First-principles data

Formula	Symmetry	Case	Theory	Remark	ΔH<sub>f</sub> [eV per atom]
Cu<sub>2</sub>Co<sub>8</sub>TaTi	R3m, #160	-	MACE-MPA-0 (machine-learned potential)	-	-0.08
Fe<sub>3</sub>Mn<sub>2</sub>	C2/m, #12	-	PBEsol	-	0.07
ordered Ga<sub>0.5</sub>Al<sub>0.5</sub>Te	P3m1, #156	-	PET-MAD-S 1.6+D3(BJ) (machine-learned potential)	-	-0.45
ordered Mg<sub>0.25</sub>Zn<sub>0.75</sub>SiN<sub>2</sub>	P1, #1	-	r²SCAN	doubtful: it includes the strain energy of another functional's geometry	-1.07
ordered ZnSnSe<sub>1.5</sub>Te<sub>1.5</sub>	Cm, #8	sheet, 1 monolayer	PET-OMAD-S (machine-learned potential)	doubtful: it includes the strain energy of another functional's geometry	-0.20
ordered Ge<sub>0.5</sub>Si<sub>0.5</sub>O<sub>2</sub>	I4<sub>1</sub>md, #109	-	PBE	doubtful: it includes the strain energy of another functional's geometry	-2.06
KRbSe<sub>3</sub>	Cm, #8	-	r²SCAN	doubtful: it includes the strain energy of another functional's geometry	-0.94
In2AlAsSb2	Imm2	-	PET-OMAD-S (machine-learned potential)	-	-0.13
Al<sub>6</sub>As<sub>5</sub>P	Cm, #8	-	r²SCAN	-	-0.65
Sn<sub>2</sub>GeN<sub>4</sub>	P2<sub>1</sub>/m, #11	-	RPBE	doubtful: it includes the strain energy of another functional's geometry	0.42
PbSi<sub>3</sub>C<sub>2</sub>Ge<sub>2</sub>	Pm, #6	-	RPBE	doubtful: it includes the strain energy of another functional's geometry	0.42
HfSeTe	P3m1	-	LDA	-	-1.07